Simulation summary

## SnS2/Ga2S3 heterobilayer with polar α-In2Se3-type Ga2S3, (1×1) on (1×1), polar sheet strained to be commensurate, its out-of-plane polarisation away from the SnS2 stacked on its six-fold coordinated side
r2SCAN+rVV10 results
remark: not checked against measurements
Eb: 16.07 meV Å⁻²
vertical distance between the nearest atomic planes of adjacent layers: 3.070 Å
electrostatic potential offset of the upper vacuum from the lower vacuum: -1.535 V
areal density of electrons transferred from the polar layer to SnS2: 0.17 ×10¹² cm⁻²

## AP-stacked bilayer SnSe2 along the sliding path from AbC AcB to AbC BaC, ε_biaxial = +2%, registry given bottom first, anions in caps
optB86b-vdW results
remark: not checked against measurements; sensitive to the choice of valence shells
Eb: 21.73 meV Å⁻²
sliding energy barrier: 30.75 meV per unit cell
barrier height per unit area along the sliding path: 2.325 meV Å⁻²
maximum interfacial shear stress between the sliding layers: 518 MPa

## GaSe-like AlS monolayer supported by a monolayer of polar α-phase In2Se3, 2×2 on √3×√3 cells, rotated by 30°, the polar layer strained to fit, the polar layer's dipole away from GaSe-type AlS, which lies on its sixfold side
rev-vdW-DF2 results
remark: not checked against measurements
Eb: 13.40 meV Å⁻²
vertical distance between the nearest atomic planes of adjacent layers: 3.360 Å
electrostatic potential offset of the upper vacuum from the lower vacuum: -0.994 V

## AP-stacked bilayer ZrSe2 along the sliding path from AbC AcB to AbC BaC, ε_biaxial = +4%, registry given bottom first, anions in caps
LDA results
remark: not checked against measurements; the LDA lacks long-range dispersion
Eb: 11.10 meV Å⁻²

## antiparallel heterobilayer of SnSe2 on ZrSe2 undergoing interlayer sliding from AbC AcB to AbC BaC, stacking notation starts at the bottom, capitals mark anions, common in-plane lattice imposed on the layers
optB86b-vdW results
remark: not checked against measurements; sensitive to the choice of valence shells
interlayer binding energy (in AbC AcB stacking): 21.59 meV/Å²
sliding barrier (out of AbC AcB stacking): 22.86 meV per unit cell
sliding barrier per area (out of AbC AcB stacking): 1.832 meV/Å²
sliding barrier (out of AbC BaC stacking): 7.65 meV per unit cell
peak interlayer shear stress (out of AbC AcB stacking): 377 MPa

## stack of α-In2Se3-type In2S3 (fourfold side down), α-In2Se3-type In2S3 (fourfold side down) and α-In2Se3-type In2S3 (fourfold side up) (bottom to top) in AbBcA BcCaB CbAaC stacking, bottom-up stacking notation, uppercase anions
rev-vdW-DF2 results
remark: not checked against measurements; rough, as the gap is nearly or fully closed
interlayer binding energy Eb per interface: 16.70 meV Å⁻²
out-of-plane potential difference (top minus bottom, in vacuum): -1002.3 mV
vertical electric polarisation P_2D (upwards taken as positive): -8.875 pC/m

## bilayer heterojunction with a HfS2 top layer and a polar CuInP2S6 bottom layer, √3×√3 supercell stacked on 1×1 with a 30° rotation, lattice mismatch taken up by the polar layer, whose dipole points towards the HfS2 on its side with Cu
optB86b-vdW results
remark: not checked against measurements
Eb: 21.98 meV Å⁻²
vertical distance between the nearest atomic planes of adjacent layers: 3.020 Å
electrostatic potential offset of the upper vacuum from the lower vacuum: 0.444 V

## monolayer PtS2 on monolayer HfS2 (parallel, AbC AbC → AbC BcA sliding), stacking notation starts at the bottom, capitals mark anions, common in-plane lattice imposed on the layers
optB86b-vdW results
remark: not checked against measurements; sensitive to the choice of valence shells
interlayer binding energy (in AbC AbC stacking): 23.16 meV/Å²
sliding barrier (out of AbC AbC stacking): 33.84 meV per unit cell
sliding barrier per area (out of AbC AbC stacking): 3.055 meV/Å²
sliding barrier (out of AbC BcA stacking): 6.08 meV per unit cell
peak interlayer shear stress (out of AbC AbC stacking): 641 MPa

## bilayer of WSSe (S-W-Se from the bottom) on MoSSe (S-Mo-Se from the bottom) sliding from AbA BaB to AbA CbC stacking, stacking notation starts at the bottom, capitals mark anions, common in-plane lattice imposed on the layers
rev-vdW-DF2 results
remark: not checked against measurements; sensitive to the choice of valence shells
interlayer binding energy per unit area in the AbA BaB configuration: 22.73 meV Å⁻²
activation barrier Ea for lateral sliding from the AbA BaB stacking order: 25.43 meV per unit cell
area-normalised barrier to interlayer sliding from AbA BaB stacking: 2.813 meV Å⁻²
sliding energy barrier from AbA CbC stacking: 4.53 meV per unit cell
maximum interlayer shear stress τ_max (from AbA BaB stacking): 604 MPa

## a 3-layer stack of WSe2 in AbA BaB AbA stacking, sites lettered from the bottom, anions in capitals
LDA results
remark: not checked against measurements; the LDA lacks long-range dispersion
interlayer binding energy Eb per interface: 13.48 meV Å⁻²

## antiparallel bilayer of MoSe2 sliding from AbA BaB to AbA CbC stacking, bottom-up stacking notation, uppercase anions
rev-vdW-DF2 results
remark: not checked against measurements; sensitive to the choice of valence shells
interlayer binding energy per unit area in the AbA BaB configuration: 22.88 meV Å⁻²
activation barrier Ea for lateral sliding from the AbA BaB stacking order: 28.05 meV per unit cell
area-normalised barrier to interlayer sliding from AbA BaB stacking: 2.986 meV Å⁻²
sliding energy barrier from AbA CbC stacking: 4.69 meV per unit cell
maximum interlayer shear stress τ_max (from AbA BaB stacking): 625 MPa

## 4-layer stack of BN in Ab Bc Cb Ba stacking, bottom-up stacking notation, uppercase anions
r2SCAN+rVV10 results
remark: not checked against measurements
interlayer binding energy Eb per interface: 21.18 meV Å⁻²
out-of-plane potential difference (top minus bottom, in vacuum): 240.4 mV
vertical electric polarisation P_2D (upwards taken as positive): 2.129 pC/m

## a bilayer of GaSe-type In2SSe (Se-In-In-S from the bottom) on InSe sliding from AbbA BccB to AbbA CaaC stacking, sites lettered from the bottom, anions in capitals, strained to a common lattice
optB86b-vdW results
remark: not checked against measurements; sensitive to the choice of valence shells
interlayer binding energy (in AbbA CaaC stacking): 18.94 meV/Å²
sliding barrier (out of AbbA CaaC stacking): 19.03 meV per unit cell
sliding barrier per area (out of AbbA CaaC stacking): 1.386 meV/Å²
sliding barrier (out of AbbA BccB stacking): 18.63 meV per unit cell
peak interlayer shear stress (out of AbbA CaaC stacking): 302 MPa

## GaSe-like AlTe monolayer supported by a monolayer of polar α-phase In2Se3, 1×1 on 1×1 cells, the polar layer strained to fit, the polar layer's dipole away from GaSe-type AlTe, which lies on its sixfold side
rev-vdW-DF2 results
remark: not checked against measurements
Eb: 18.36 meV Å⁻²
vertical distance between the nearest atomic planes of adjacent layers: 3.080 Å
electrostatic potential offset of the upper vacuum from the lower vacuum: -0.701 V

## PtSe2/Ga2S3 heterobilayer with polar α-In2Se3-type Ga2S3, 1×1 on 1×1, polar layer lattice-matched by strain and polarized toward PtSe2, contact on its tetrahedral side
optB86b-vdW results
remark: not checked against measurements
Eb: 20.44 meV Å⁻²
vertical distance between the nearest atomic planes of adjacent layers: 2.960 Å
electrostatic potential offset of the upper vacuum from the lower vacuum: 1.174 V

## monolayer HfSe2 on a polar monolayer of α-In2Se3-type In2S3, 1×1 on 1×1 cells, the polar layer strained to fit, the polar layer's dipole away from HfSe2, which lies on its sixfold side
rev-vdW-DF2 results
remark: not checked against measurements; rough, as the gap is nearly or fully closed
Eb: 18.92 meV Å⁻²
vertical distance between the nearest atomic planes of adjacent layers: 2.950 Å

## a bilayer of WSSe (S-W-Se from the bottom) on WSe2 sliding from AbA BcB to AbA CaC stacking, sites lettered from the bottom, anions in capitals, strained to a common lattice
LDA results
remark: not checked against measurements; the LDA lacks long-range dispersion
interlayer binding energy (in AbA BcB stacking): 13.22 meV/Å²

## a 5-layer stack of GaSe in AbbA CaaC AbbA CaaC AbbA stacking, sites lettered from the bottom, anions in capitals
r2SCAN+rVV10 results
remark: not checked against measurements
interlayer binding energy Eb per interface: 15.04 meV Å⁻²
out-of-plane potential difference (top minus bottom, in vacuum): 0.0 mV
vertical electric polarisation P_2D (upwards taken as positive): 0.000 pC/m

## bilayer heterojunction with a WS2 top layer and a polar CuInP2Se6 bottom layer, 2×2 stacked on 1×1, lattice mismatch accommodated by straining the polar layer, polarized away from WS2 with its Cu on the far side
r2SCAN+rVV10 results
remark: not checked against measurements
Eb: 16.36 meV Å⁻²
vertical distance between the nearest atomic planes of adjacent layers: 3.420 Å
electrostatic potential offset of the upper vacuum from the lower vacuum: -0.410 V
areal density of electrons transferred from the polar layer to WS2: 1.42 ×10¹² cm⁻²

## AbA/CaC/AcA polytype of 3-layer WS2, bottom-up stacking notation, uppercase anions
r2SCAN+rVV10 results
remark: not checked against measurements
interlayer binding energy Eb per interface: 22.23 meV Å⁻²
out-of-plane potential difference (top minus bottom, in vacuum): 54.3 mV
vertical electric polarisation P_2D (upwards taken as positive): 0.481 pC/m

## AbA BaB AcA BaB AbA polytype of 5-layer MoS2, bottom-up stacking notation, uppercase anions
r2SCAN+rVV10 results
remark: not checked against measurements
interlayer binding energy Eb per interface: 22.24 meV Å⁻²
out-of-plane potential difference (top minus bottom, in vacuum): 0.0 mV
vertical electric polarisation P_2D (upwards taken as positive): 0.000 pC/m

## a bilayer of PtSSe (S-Pt-Se from the bottom) on H-MoTe2 sliding from AbA BcA to AbA CaB stacking, sites lettered from the bottom, anions in capitals, strained to a common lattice
optB86b-vdW results
remark: not checked against measurements; sensitive to the choice of valence shells
interlayer binding energy (in AbA BcA stacking): 26.51 meV/Å²
sliding barrier (out of AbA BcA stacking): 40.27 meV per unit cell
sliding barrier per area (out of AbA BcA stacking): 3.651 meV/Å²
activation barrier Ea for lateral sliding from the AbA CaB stacking order: 17.45 meV per unit cell
peak interlayer shear stress (out of AbA BcA stacking): 832 MPa

## an antiparallel bilayer of HfS2 on H-MoTe2 sliding from AbA BaC to AbA CbA stacking, sites lettered from the bottom, anions in capitals, strained to a common lattice
optB86b-vdW results
remark: not checked against measurements; rough, as the gap is nearly or fully closed; sensitive to the choice of valence shells
interlayer binding energy (in AbA CbA stacking): 23.98 meV/Å²
sliding barrier (out of AbA CbA stacking): 22.72 meV per unit cell
sliding barrier per area (out of AbA CbA stacking): 2.067 meV/Å²
activation barrier Ea for lateral sliding from the AbA BaC stacking order: 8.95 meV per unit cell
peak interlayer shear stress (out of AbA CbA stacking): 456 MPa

## monolayer H-MoTe2 on a polar monolayer of α-In2Se3-type Ga2S3, 1×1 on 1×1 cells, the polar layer strained to fit, the polar layer's dipole away from H-MoTe2, which lies on its sixfold side
optB86b-vdW results
remark: not checked against measurements
Eb: 23.96 meV Å⁻²
vertical distance between the nearest atomic planes of adjacent layers: 3.210 Å
electrostatic potential offset of the upper vacuum from the lower vacuum: -1.235 V

## an antiparallel bilayer of PtS2 on H-MoTe2 sliding from AbA BaC to AbA CbA stacking, sites lettered from the bottom, anions in capitals, strained to a common lattice
LDA results
remark: not checked against measurements; the LDA lacks long-range dispersion
interlayer binding energy per unit area in the AbA BaC configuration: 14.23 meV Å⁻²

## bilayer of WSSe (Se-W-S from the bottom) on MoSe2 sliding from AbA BaB to AbA CbC stacking, stacking notation starts at the bottom, capitals mark anions, common in-plane lattice imposed on the layers
optB86b-vdW results
remark: not checked against measurements; sensitive to the choice of valence shells
interlayer binding energy per unit area in the AbA BaB configuration: 25.34 meV Å⁻²
activation barrier Ea for lateral sliding from the AbA BaB stacking order: 28.90 meV per unit cell
area-normalised barrier to interlayer sliding from AbA BaB stacking: 3.142 meV Å⁻²
sliding energy barrier from AbA CbC stacking: 2.80 meV per unit cell
maximum interlayer shear stress τ_max (from AbA BaB stacking): 644 MPa

## 1L-WSe2 on 2L-MoSe2 (AbA CaC AbA stacking), stacking notation starts at the bottom, capitals mark anions, common in-plane lattice imposed on the layers
LDA results
remark: not checked against measurements; the LDA lacks long-range dispersion
interlayer binding energy Eb per interface: 12.81 meV Å⁻²

## monolayer ZrSe2 on a polar monolayer of α-In2Se3-type In2S3, 1×1 on 1×1 cells, the polar layer strained to fit, the polar layer's dipole away from ZrSe2, which lies on its sixfold side
optB86b-vdW results
remark: not checked against measurements; rough, as the gap is nearly or fully closed
Eb: 22.01 meV Å⁻²
vertical distance between the nearest atomic planes of adjacent layers: 2.930 Å

## SnSe2/Ga2Se3 heterobilayer with polar α-In2Se3-type Ga2Se3, (1×1) on (1×1), polar sheet strained to be commensurate, its out-of-plane polarisation away from the SnSe2 stacked on its six-fold coordinated side
r2SCAN+rVV10 results
remark: not checked against measurements
Eb: 16.61 meV Å⁻²
vertical distance between the nearest atomic planes of adjacent layers: 3.130 Å
areal density of electrons transferred from the polar layer to SnSe2: 0.44 ×10¹² cm⁻²

## bilayer of α-In2Se3 (fourfold side up) on α-In2Se3 (fourfold side down) sliding from AbBcA BcAaB to AbBcA CaBbC stacking, bottom-up stacking notation, uppercase anions
LDA results
remark: not checked against measurements; the LDA lacks long-range dispersion
interlayer binding energy (in AbBcA BcAaB stacking): 12.34 meV/Å²

## HfSe2/Ga2Se3 heterobilayer with polar α-In2Se3-type Ga2Se3, (1×1) on (1×1), polar sheet strained to be commensurate, its out-of-plane polarisation away from the HfSe2 stacked on its six-fold coordinated side
optB86b-vdW results
remark: not checked against measurements
Eb: 22.06 meV Å⁻²
vertical distance between the nearest atomic planes of adjacent layers: 3.060 Å

## PtSe2/Ga2Se3 heterobilayer with polar α-In2Se3-type Ga2Se3, 1×1 on 1×1, polar layer lattice-matched by strain and polarized toward PtSe2, contact on its tetrahedral side
rev-vdW-DF2 results
remark: not checked against measurements
Eb: 18.10 meV Å⁻²
vertical distance between the nearest atomic planes of adjacent layers: 3.020 Å
electrostatic potential offset of the upper vacuum from the lower vacuum: 0.890 V